DFT results

## tetragonal Ta₂NbGa (P4/mmm)
r2SCAN results
energy of formation: -0.19 eV per atom

## monoclinic AgPbSbS₃ (P2₁/c)
r2SCAN results
energy of formation: -0.35 eV per atom

## cubic CuCr₅S₈ (F4̄3m)
r2SCAN results
energy of formation: -0.95 eV per atom

## Fr2ScF5 (P4/mmm)
r2SCAN results
energy of formation: -3.64 eV per atom

## rhombohedral CaLa₂SnO₆ (R3)
r2SCAN results
energy of formation: -3.09 eV per atom

## monoclinic K₃Dy₂ErO₆ (C2/m)
r2SCAN results
energy of formation: -3.05 eV per atom

## monoclinic Ba₄SnP (C2/c)
r2SCAN results
energy of formation: -0.84 eV per atom

## hexagonal Ni₂HfSb (P6₃/mmc)
r2SCAN results
energy of formation: -0.54 eV per atom

## trigonal AlUTiO₆ (P3̄1c)
r²SCAN+U results
energy of formation: -3.39 eV per atom

## C20H12CuN2O4 (P21/c)
r²SCAN+rVV10 results
energy of formation: -0.16 eV per atom

## C9H11Cd2NO13 (P-1)
r²SCAN+rVV10 results
energy of formation: -0.92 eV per atom

## monoclinic Zr(C₂O₄)(OH)₂ (C2/c)
r2SCAN results
energy of formation: -1.85 eV per atom